According to BEEF-vdW, SrZn4Si3 (space group No. 123) has an electronic DOS in a window of about ±0.4 eV centered on the Fermi energy of 0.217 states/eV per atom.
According to r²SCAN, a P-for-N substitution in CrMo2CN2 (space group No. 187) (1 out of 8) has an electronic DOS in a window of about ±0.4 eV centered on the Fermi energy of 0.377 states/eV per atom, a spin polarisation near the Fermi level of 32.67 %, a M_tot per cell of 6.674 Bohr magnetons and a largest on-site spin moment of 2.222 Bohr magnetons.
At the r²SCAN+rVV10 level, Ni6Cu7Al (space group No. 38) shows an electronic DOS in a window of about ±0.4 eV centered on the Fermi energy of 0.792 states/eV per atom, a spin polarisation near the Fermi level of -40.07 % and a largest on-site spin moment of 0.571 Bohr magnetons.
According to r²SCAN+rVV10, a Re-for-Mo substitution in TaMoFe4 (space group No. 216) (1 out of 4) has an electronic DOS in a window of about ±0.4 eV centered on the Fermi energy of 0.769 states/eV per atom, a spin polarisation near the Fermi level of 9.24 %, a M_tot per cell of 39.87 Bohr magnetons and a largest on-site spin moment of 2.510 Bohr magnetons.
According to r²SCAN, a Cd-for-In substitution in Ta3In (space group No. 223) (1 out of 8) has an electronic DOS in a window of about ±0.4 eV centered on the Fermi energy of 1.166 states/eV per atom.
At the HISS level, a neutral Al vacancy defect in Sc2Ga2Al (space group No. 127) (30 atoms/cell) shows an electronic DOS in a window of about ±0.4 eV centered on the Fermi energy of 0.363 states/eV per atom.
At the PBEsol level, a neutral Se antisite on the Pt site in PtSeTe (space group No. 11) (24 atoms/cell) shows an electronic DOS in a window of about ±0.4 eV centered on the Fermi energy of 0.347 states/eV per atom.
At the PBEsol level, a neutral native Np interstitial in NpAs2 (space group No. 129) (24 atoms/cell) shows an electronic DOS in a window of about ±0.4 eV centered on the Fermi energy of 1.852 states/eV per atom, a spin polarisation near the Fermi level of 61.63 % and a largest on-site spin moment of 2.949 Bohr magnetons.
According to PBEsol, Y5Ir2Sb (space group No. 140) has an electronic DOS in a window of about ±0.4 eV centered on the Fermi energy of 0.865 states/eV per atom, a polycrystalline shear modulus in the Voigt-Reuss-Hill approximation of 25.27 GPa, a Hill Young's modulus EH of 67.70 GPa, an elastic modulus C11 of 107.2 GPa, an elastic modulus C12 of 65.39 GPa and an elastic modulus C13 of 57.23 GPa.
According to HSE06, CePdSb2 (space group P4/nmm) has an electronic DOS in a window of about ±0.4 eV centered on the Fermi energy of 0.701 states/eV per atom.
At the r²SCAN level, an Y-for-Zr substitution in HfZrNi2Ge4 (space group No. 99) (1 out of 4) shows an electronic DOS in a window of about ±0.4 eV centered on the Fermi energy of 0.583 states/eV per atom.
At the HSE06 level, Mg4ScRh5 (space group P4/mmm) shows an electronic DOS in a window of about ±0.4 eV centered on the Fermi energy of 0.339 states/eV per atom.
According to r²SCAN+SOC, a neutral Zn antisite on the Ir site in MgIrZn2O6 (space group No. 146) (40 atoms/cell) has an electronic DOS in a window of about ±0.4 eV centered on the Fermi energy of 0.436 states/eV per atom.
According to r²SCAN+rVV10, TiCo4Ge6 (space group I-42m) has an electronic DOS in a window of about ±0.4 eV centered on the Fermi energy of 0.529 states/eV per atom.
At the vdW-DF2 level, TaMoSe4 (space group No. 51) shows an electronic DOS in a window of about ±0.4 eV centered on the Fermi energy of 0.572 states/eV per atom.
According to HSE06, Sc2AgGa (space group No. 225) has an electronic DOS in a window of about ±0.4 eV centered on the Fermi energy of 0.476 states/eV per atom.
At the LDA level, a neutral Ag vacancy defect in Mg6RhAg (space group No. 139) (72 atoms/cell) shows an electronic DOS in a window of about ±0.4 eV centered on the Fermi energy of 0.355 states/eV per atom.
According to r²SCAN+SOC, a Sb-for-S substitution (site 1 of 3) in Ta4MoS3Se7 (space group No. 8) (1 out of 9) has an electronic DOS in a window of about ±0.4 eV centered on the Fermi energy of 0.494 states/eV per atom.
At the PBEsol level, Sr5Ir3O12 (space group No. 189) shows an electronic DOS in a window of about ±0.4 eV centered on the Fermi energy of 0.517 states/eV per atom.
According to vdW-DF3-opt2, an O-for-N substitution in antiperovskite Sc3InN (space group No. 221) (1 out of 8) has an electronic DOS in a window of about ±0.4 eV centered on the Fermi energy of 0.505 states/eV per atom.
According to LDA, the neutral C interstitial in Ir3Cu (space group No. 12) (36 atoms/cell) has an electronic DOS in a window of about ±0.4 eV centered on the Fermi energy of 0.870 states/eV per atom.
According to HSE06, a neutral Y vacancy (site 1 of 2) in SrY4Se5 (space group R-3m) (30-atom cell) has an electronic DOS in a window of about ±0.4 eV centered on the Fermi energy of 0.297 states/eV per atom.
According to r²SCAN+SOC, Pd substituting for Rh (site 1 of 2) in RhAl2 (space group P-62m) (11.1% Pd) has an electronic DOS in a window of about ±0.4 eV centered on the Fermi energy of 0.268 states/eV per atom.
At the HSE06 level, ZrVN2 (space group P3m1) shows an electronic DOS in a window of about ±0.4 eV centered on the Fermi energy of 0.360 states/eV per atom, an elastic modulus C13 of 173.8 GPa, an elastic modulus C33 of 483.3 GPa and an elastic modulus C44 of 177.3 GPa.